[r²SCAN] diamond cubic silicon in Fd-3m, No. 227, Mg_i center, charge +1, Td symmetry (remark: may depend on the cell's size and k-points): ⟨d(Mg–Si)⟩ over 4 Si neighbors of the defect Mg = 2.501 Å, total spin magnetic moment = 1 Bohr magnetons